Computed values

the 180° domain wall on (010) in polar orthorhombic (Pca21) ZrO2, with the tetragonal pattern kept and the polar layers in register, strained across the polar axis by +1.5% along a and 0% along b by LDA on r²SCAN+rVV10 geometries (remark: not checked against measurements; may be far too low, as this method favours a form midway through the step) => barrier for the whole wall to move one step (with oxygen staying in its cation tetrahedron) 15.2 mJ/m²